DFT results

compound & symmetry & system & functional & result \\
\hline
HfCoSi & I4/mmm & (100) face, film 7.4 angstroms in thickness & DFT-r2SCAN & density of states within about 0.2 eV of the Fermi level 0.593 states/eV per atom \\
TaCoAl2 & P4/mmm & (110) surface, 8.0 Å film & DFT (LDA) & density of states within about 0.2 eV of the Fermi level 0.718 states/eV per atom; spin polarisation near the Fermi level -2.46 %; largest spin moment on one atom 0.329 μB \\